DFT results

According to r2SCAN+rVV10, orthorhombic Pca2_1 ZrO₂ with Gd and Ce on 6.25% and 3.12% of the cation sites and compensating V_O on 1.56% of the O sites (0 GPa, one Zr₂₉Gd₂CeO₆₃ quasirandom supercell, spatially uniform +P to −P switching, cross-plane oxygen motion through Pbcm) (remark: 4f levels left out) has a volume per cation site (TS) of 33.90 Å³ and a calculated bandgap (at the transition state) of 2.03 eV. According to ωB97M-V/SMD//B3LYP-D4, acidic Ga–P hydrolysis (cluster: Ga(OH)₂(H₂O)-PH₂, model for: GaP, etchant: aq. H₃O⁺) (2 extra explicit H2O, [etchant] = 1 M, hydrolysis pathway) (remark: this method missed its lab check; the change with temperature is unreliable; the metal has fewer neighbors than in many solids, so may react far more easily than its film; the metal may hold too few waters; ωB97M-V's barriers on metals are below measured ones) has a ΔG‡ at 80 °C (maximum rise in G from the reactants or any prior minimum) of 71.5 kJ/mol, a common logarithm of the transition-state theory (TST) rate per bond per second in 1 molar etchant at 80 °C of 2.3, a ΔG‡ at 160 °C (maximum rise in G from the reactants or any prior minimum) of 72.8 kJ/mol and a common logarithm of the transition-state theory (TST) rate per bond per second in 1 molar etchant at 160 °C of 4.2. At the r2SCAN + T-matrix and Boltzmann transport level, an Au atom occupying a C lattice site in 4H-carborundum (4H, hex. C site, net charge +3, excl. free-carrier scattering, orientation avg.) (remark: this method missed its lab check on dopants that give free carriers; the defect's scattering is probably a little low; rough, as it's largely extrapolated to long waves) shows a lattice thermal conductivity at 300 K for a defect concentration of 1 × 10²¹ cm⁻³ of 29.9 W m-1 K-1. According to ωB97M-V//ωB97X-D3(BJ), dissociative electron attachment to gas-phase WCl₅(SH) producing WCl₅⁻ and SH (remark: not checked against measurements; far from the other functionals) has a 0 K thermochemical threshold energy of -2.46 eV. According to LAK, HfCo₂Si₂ in I4/mmm (remark: not checked against measurements) has a ballistic-limit conductance per cross-sectional area, current crossing the (001) plane of 0.713 ×10¹⁵ S/m², a ballistic-limit conductance per cross-sectional area, current crossing the (100) plane of 0.486 ×10¹⁵ S/m², a ballistic-limit conductance per cross-sectional area, current crossing the (110) plane of 0.459 ×10¹⁵ S/m², a ballistic-limit conductance per cross-sectional area, current crossing the (101) plane of 0.514 ×10¹⁵ S/m², a ballistic-limit conductance per cross-sectional area, current crossing the (111) plane of 0.490 ×10¹⁵ S/m² and an orientation-averaged ballistic conductance per unit area of 0.564 ×10¹⁵ S/m². According to harmonic transition-state theory on optB88-vdW//rev-vdW-DF2, the reaction Al(CH3)3* → Al(CH3)2* + CH3* on Mo(321) (remark: the same calculation in rev-vdW-DF2 missed its lab check on barriers; no saddle was found on the path) has a log10(kf/s⁻¹) at 200 °C of 12.4, a log10(kf/s⁻¹) at 300 °C of 12.6, a log10(kf/s⁻¹) at 400 °C of 12.6, a log10(k_rev/s⁻¹) at 300 °C, per site at unit coverages of 5.6 and a log10 of the probability of reaction per surface impingement from the gas at 300 °C of 0.0. At the PBEsol ΔSCF on r2SCAN+rVV10 geometries level, a C atom (in C4H10AlO; bonded to 3 H and C; one of 2 alike) of reacted AlMe2(OiPr) (split into C4H10AlO (on Ru) and CH4 (with H from the slab, with no bond to the surface)) on H/Ru(0001) (1 ML, fcc hollow) (θ = 0.99 nm⁻²) (remark: not checked against measurements; other products may be lower; the hole is probably overscreened in this small cell) shows a core-level C 1s binding-energy shift (relative to C bonded to 3 H and C in gaseous AlMe2(OiPr), after adding the adsorbate-free surface's work function) of -0.64 eV. At the DFT-PBEsol level, indium and tantalum co-doped tetragonal-phase ZrO₂ (P42/nmc), at 3.12% and 3.12% of cation sites, respectively (0 GPa, Zr₃₀InTaO₆₄ quasirandom supercell, single configuration) (remark: the same calculation in r2SCAN+rVV10 missed its lab check; functionals disagree widely) shows an average clamped static dielectric constant of 71.9, a minimum principal static dielectric constant (clamped, constant strain) of 19.8, an intermediate principal component of the static permittivity tensor (clamped) of 88.5 and a largest eigenvalue of the static dielectric tensor at fixed strain of 107.3. At the ωB97M-V//ωB97X-D3(BJ) level, the breakup of the free negative ion COS⁻ into CS and O⁻ fragments (remark: not checked against measurements; the ion is at best metastable) shows a dissociation energy (T = 0 K) of 5.48 eV. At the rev-vdW-DF2 level, AlH2Cp adsorbed on Al/Ir-terminated IrAl(110) (remark: this method missed its lab check on binding energies; a bond is so stretched that an adsorbate may be little more than its pieces) shows a Gibbs adsorption energy within the harmonic approximation at 200 °C and 10 Pa of -2.54 eV, a Gibbs adsorption energy within the harmonic approximation at 300 °C and 10 Pa of -2.22 eV and a Gibbs adsorption energy within the harmonic approximation at 400 °C and 10 Pa of -1.91 eV. According to DFT-PBEsol, a supported Sn_3 cluster on bare θ-TaN(0001), Ta-terminated (unreacted on the surface) (remark: the same calculation in r2SCAN+rVV10 missed its lab check; the program warned about an electronic state) has an energy of the heaped or upright form less the flat-lying form of 6.04 eV. According to r2SCAN-D4//ωB97X-D3(BJ), the gas-phase reaction HfCp2Cl2 + HOSiH2OSiH2OH → Hf(OSiH2OSiH2OH)Cp2Cl + HCl (second reactant: a molecular model of a pair of neighbouring silanols; surface modeled: silica) (remark: not checked against measurements; the saddle lies below the separated products; a proton relay through the neighboring OH wasn't searched, and can be far lower; a lower saddle may exist) has a H(TS) − H(separated reactants) at 298 K on the singlet (S = 0) surface of -16.0 kJ/mol.